A surface Ta atom (bonded to 5 N, and to Si of the adsorbate; 0.6 Å below the adsorbate-free surface's top heavy atom) beside reacted SiMe3(NHSiMe3) (split into C3H10NSi (on Ta) and C3H9Si (on Ta)) on TaN(100) (cubic, clean, distorted) (at a coverage of 0.65/nm²) was studied in r2SCAN ΔSCF on r2SCAN+rVV10 geometries (remark: its lab check passed, but had no case like this; the thin slab distorts; the surface is metastable, as it has a lower form; the slab is probably too thin, so it may be 0.4 eV off; its calibration, in a metal, may not carry over; other products may be lower), where its Ta 4f7/2 XPS peak position on a Fermi-referenced binding-energy scale calibrated with one measured line equals 23.67 eV.